When tetragonal Ni5GaBi in P4/mmm, #123 is calculated with DFT (r2SCAN), the average net Bader charge per Ni atom is -0.12 e, the average net Bader charge per Ga atom is 0.45 e and the average net Bader charge per Bi atom is 0.17 e.
When tetragonal YRhCu2 in I4/mmm, #139 is calculated with DFT (r2SCAN), the Im ε_inter at ħω = 0.5 eV is 19, the Im ε_inter at ħω = 0.75 eV is 20, the Im ε_inter at ħω = 1 eV is 18, the Im ε_inter at ħω = 1.25 eV is 18, the Im ε_inter at ħω = 1.5 eV is 19 and the Im ε_inter at ħω = 2 eV is 26.